## monoclinic Hf5PbSe8 (C2/m), -1% biaxial strain in the (100) plane
rVV10 results
electronic density of states near the Fermi level (within about 0.4 eV): 0.467 states/eV per atom
E(ε) − E(0): 1.834 meV/atom
average of the two in-plane principal stresses (tension taken as positive): -1.288 GPa

## W2Mo2Ni (P1), +0.75% biaxial strain in the (001) plane
DFT (r2SCAN) results
unit-cell parameter a: 3.228 Å
b: 5.047 Å
c-axis lattice parameter: 5.126 Å
D_calc: 13.67 g/cm³
average distance from each atom to its closest neighbor: 2.651 Å
minimum distance from W to its nearest neighbors: 2.647 Å